Simulation summary

ordered In0.375Ga0.625As [Amm2] was studied in LDA, where its a-axis length equals 4.081 angstrom, its cell parameter along the b axis equals 16.32 angstrom and its unit-cell edge length c equals 11.57 angstrom.
In3 Sb3 Se1 Te8 [Cm] was studied in PBE+D3(BJ), where its avg. distance from Te to its 3 NNs equals 3.007 angstrom.
Within LDA, S5 Te1 W3 [Cm] is found to have a calculated VBM–CBM gap of 0.79 eV.
Within PBE, IrRuO4 [Cmmm] is found to have a calculated VBM–CBM gap of 0.00 eV.
Within PBEsol, Ge1 Hf1 Si3 Ti1 [C2] is found to have a cell volume per atom of 15.2 A^3/atom.
A (11-20) slab of Al1 Co1 Ni1 [P3m1] (thickness t = 5.2 Å) was studied in PBEsol, where its mean nearest-neighbour distance equals 2.360 angstrom, its film thickness measured between the outermost atomic centers equals 4.259 angstrom and its minimum nearest-neighbour distance equals 2.333 angstrom.
Within HSE06@PBE, monoclinic Ag2CO3 is found to have a calculated VBM–CBM gap of 1.82 eV. Measurements on it find a band gap of 2.5 eV (monoclinic).
A neutral O vacancy (next to 1 Pb) in Sr2PbO4 [Pbam] (28-atom cell) was studied in PBEsol, where its maximum host-atom displacement equals 0.169 angstrom.
AuAgI2 [R3m] was studied in PBE0@PBE, where its calculated VBM–CBM gap equals 1.84 eV.
A (110) slab of Ge1 Mo1 Si1 [I4mm] (thickness t = 9.2 Å) was studied in PBE, where its density of states within about 0.2 eV of the Fermi energy equals 0.544 states/eV per atom.
A neutral Ga-on-Cu antisite in Cu2GaInO4 [P-3m1] (32-atom cell, from the pure elements) was studied in PET-OMat-S (machine-learned potential), where its defect formation energy equals 0.02 eV.
Within RPBE, the (100) surface of CdAl2 [Immm] (7.2 Å film) is found to have a calculated VBM–CBM gap of 0.00 eV.